When cadmium(II) iodide in R-3m, rhombohedral (at 3 GPa) is calculated with rev-vdW-DF2, the computed band gap is 1.53 eV. When CdI2 (hexagonal) at ambient pressure is measured, the band gap is 3.47 eV. When SrMnPb2 in P4/nmm is calculated with revPBE, the computed band gap is 0.00 eV. We ran PBE on LaAuTi2O6 in P4/mmm and found that its shear modulus (Hill average) is 62.12 GPa, its Young's modulus (Hill average) is 167.6 GPa, its elastic constant C11 is 307.1 GPa, its elastic constant C12 is 100.4 GPa and its elastic constant C13 is 142.1 GPa. We ran LDA on Pb3SSeTe in P3m1 and found that its formation energy is -0.57 eV/atom. We ran WC on Sc2InN3 in I4/mmm, tetragonal (remark: doubtful: it includes the strain energy of another functional's geometry) and found that its formation energy is -1.51 eV/atom. When MnSnS3 in R3, rhombohedral is calculated with MACE-MPA-0 (machine-learned potential) (remark: without LO-TO splitting), the highest zone-center phonon frequency is 268 cm-1. When LiHgP in F-43m, cubic is calculated with PBE (remark: doubtful), the longitudinal speed of sound in a polycrystal is 3.704 km/s, the transverse speed of sound in a polycrystal is 2.120 km/s and the elastic Debye temperature is 260.7 K. We ran PBE on Si4GeC3 in P-43m (+3% biaxial strain in the (001) plane, other dimensions held) (remark: doubtful) and found that its density of states within about 0.2 eV of the Fermi level is 0.108 states/eV per atom. We ran PBE+U on KMnCrF6 in Imma, orthorhombic and found that its lattice constant a is 7.437 Å, its lattice constant b is 7.519 Å and its lattice constant c is 10.72 Å. When BiScAl2O6 in I-42m, tetragonal is calculated with PBEsol, the volume is 10.0 Å³/atom. We ran PBE on Zn2SSe in P3m1 (-1% uniaxial strain along [11-20]) and found that its computed band gap is 1.35 eV. We ran SevenNet-0+D3(BJ) (machine-learned potential) on AlTaO4 in P2/c (at 3 GPa) and found that its enthalpy relative to the P-4m2 structure is -219.3 meV/atom. When KBBF (KBe2BO3F2) in R32, rhombohedral is calculated with PBE, the lattice constant a is 4.459 Å, the lattice constant c is 19.49 Å, the density is 2.285 g/cm³ and the mean distance to the nearest neighbour is 1.612 Å. In experiments on it, a = 4.427, c = 18.744 Å and the density is 2.41 g/cm³ (single crystal). When rock-salt hafnium mononitride is calculated with PBE, the density of states within about 0.2 eV of the Fermi level is 0.314 states/eV per atom and the mean Fermi velocity is 10.58 10⁵ m/s. We ran PBEsol on a nanosheet of HfSSe and found that its ionization energy is 5.67 eV. We ran HSE06@PBE on a nanosheet of LaOBiS2 (-1.6% biaxial strain in its plane) and found that its computed smallest direct gap is 1.287 eV. When Nb3V3GaGe in R3, rhombohedral is calculated with PET-OMAD-S (machine-learned potential), the shear modulus (Hill average) is 56.30 GPa, the Young's modulus (Hill average) is 150.9 GPa, the elastic constant C11 is 229.2 GPa, the elastic constant C12 is 121.0 GPa, the elastic constant C13 is 123.5 GPa and the elastic constant C33 is 222.3 GPa. When Fe3Au3O8 in R32 is calculated with PET-OMat-S (machine-learned potential), the shear modulus (Hill average) is 24.34 GPa, the Young's modulus (Hill average) is 69.05 GPa, the elastic constant C11 is 172.9 GPa, the elastic constant C12 is 112.1 GPa, the elastic constant C13 is 134.6 GPa and the elastic constant C33 is 164.5 GPa. We ran PBE on Pt in Fm-3m (+1.6% biaxial strain in the (001) plane, other dimensions held) and found that its density of states within about 0.2 eV of the Fermi level is 1.849 states/eV per atom, its mean Fermi velocity is 4.159 10⁵ m/s, its energy relative to the unstrained cell is 13.56 meV/atom and its mean in-plane stress, positive in tension is 7.929 GPa. When L12 Fe3Pt in Pm-3m, cubic is calculated with EAM (force field), the shear modulus (Hill average) is 36.03 GPa, the Young's modulus (Hill average) is 100.5 GPa, the elastic constant C11 is 170.1 GPa, the elastic constant C12 is 153.4 GPa, the elastic constant C44 is 84.19 GPa and the Poisson's ratio (Hill average) is 0.395. When GaAl3S6 in R-3 is calculated with SevenNet-l3i5 (machine-learned potential), the formation energy is -0.90 eV/atom. When ZrTaNb4N6 in P3m1 (-0.75% biaxial strain in the (0001) plane) is calculated with PBE, the density of states within about 0.4 eV of the Fermi level is 0.239 states/eV per atom. When CoFeTiO5 in Cm is calculated with PET-OMat-S (machine-learned potential), the lowest optical phonon at the zone centre (negative if imaginary) is 126.9 cm⁻¹. We ran PBEsol on tantalum monocarbide in P63mc, hexagonal (on the lattice of TaN) and found that its density of states within about 0.2 eV of the Fermi level is 0.755 states/eV per atom and its mean Fermi velocity is 3.862 10⁵ m/s.